[r²SCAN] Zn3RuSr (Pm-3m): Ru 4d electron count per atom (filled states) = 8.4, centroid of the occupied Ru 4d PDOS (E_F = 0) = -1.76 eV, Zn 3d electron count per atom (filled states) = 10, centroid of the occupied Zn 3d PDOS (E_F = 0) = -6.88 eV
[r²SCAN] ZrIr2In7 (I4/mmm): worst-axis resistivity scaling figure of merit ρ_0 × λ = 33.2 ×10⁻¹⁶ Ω m²
[r²SCAN] Pt3La2GeSi4 (P-4m2): calculated density = 9.41 g/cc
[r²SCAN] Ir6Co5V (Immm): worst-axis resistivity scaling figure of merit ρ_0 × λ = 20.9 ×10⁻¹⁶ Ω m²